DFT results

When a neutral interstitial hydrogen atom (Hᵢ) in YPd₇Si₂ (space group I4/mmm) (cell size N_atoms = 30) is calculated with LDA, the average DOS within approximately ±0.4 eV of the Fermi level is 0.283 states/eV per atom.